Computed values

Within r2SCAN on r2SCAN+rVV10 geometries, reacted H2Se (split into HSe (on Al) and H (on O)) on bare α-Al2O3 (0001) substrate (surface concentration Γ = 0.73 nm⁻²) (remark: other products may be lower) is found to have a ΔVL on adsorption with respect to the adsorbate-free substrate of 0.58 eV. Adsorbed atomic S on H-covered Si(100)-p(2×1) with all dimers doubly occupied (one H per dimer Si) (surface concentration Γ = 0.85 nm⁻²) was studied in r2SCAN on r2SCAN+rVV10 geometries (remark: a bond of the surface opens), where its ΔVL on adsorption with respect to the adsorbate-free substrate equals 0.17 eV. Within r2SCAN on r2SCAN+rVV10 geometries, intact adsorbed HexSH on dried amorphous SiO2, with strained, exposed Si and 1.4 free OH per nm² (coverage 0.69 per nm²) (remark: one small patch, and a learned potential made the glass; the surface is metastable, as it has a lower form) is found to have a ΔVL on adsorption with respect to the adsorbate-free substrate of -0.73 eV. Within r2SCAN on r2SCAN+rVV10 geometries, intact adsorbed Zr(NMe2)4 on hydroxylated monoclinic HfO2(-111), with 2.3 terminal OH and 2.3 bridging OH per nm² (coverage 0.76 per nm²) (remark: at best metastable, as a reacted form is lower) is found to have a ΔVL on adsorption with respect to the adsorbate-free substrate of -0.69 eV. Within r2SCAN on r2SCAN+rVV10 geometries, the adsorbed product of the step O-Si(SiCl3)Cl2* + H2O → O-Si(SiCl3)Cl(OH)* + HCl (earlier: Si2Cl6 binds at O-H and loses Cl as HCl; SiCl3 = trichlorosilyl) on OH-terminated amorphous InGaZnO4 (6.9 OH nm⁻²) (surface concentration Γ = 0.86 nm⁻²) (remark: one small patch, and a learned potential made the glass; the surface is metastable, as it has a lower form; the product may have lower forms) is found to have a ΔVL on adsorption with respect to the adsorbate-free substrate of 0.47 eV. Within r2SCAN on r2SCAN+rVV10 geometries, the adsorbed product of the step N-H* + SiH2(NHtBu)2 → N-SiH2(NHtBu)* + tBuNH2 on Si3N4(0001) (β phase, NH2: 6.0 nm⁻², NH: 6.0 nm⁻²) (surface concentration Γ = 0.67 nm⁻²) (remark: the product may have lower forms) is found to have a ΔVL on adsorption with respect to the adsorbate-free substrate of 0.13 eV.